Within DFT-r2SCAN, the platinum interstitial in α-BeO is found to have a d_min(Pt–O), q = +4 of 1.95 Å, a d_min(Pt–O), q = +3 of 1.98 Å, a d_min(Pt–O), q = +2 of 1.90 Å, a d_min(Pt–O), q = +1 of 1.89 Å, a d_min(Pt–O), q = 0 of 1.91 Å and a d_min(Pt–Be), q = -2 of 2.02 Å.
Within DD-RSH-CAM, niobium-site platinum in B-Nb₂O₅ (remark: this charge state isn't settled) is found to have a d_min(Pt–O), q = +3 of 1.84 Å and an off-centre displacement of the Pt atom at charge +3 of 0.33 Å.